Calculated properties

* NbW2MoS8 (space group P3m1): rev-vdW-DF2 volume 18.2 Å³/atom
* WVS2Te2 (space group P-6m2): PBE+D3(BJ) density 7.613 g/cm³, mean distance to the nearest neighbour 2.547 Å, lattice constant a 3.268 Å, lattice constant c 13.07 Å, mean distance from the V site to its 6 nearest neighbours 2.660 Å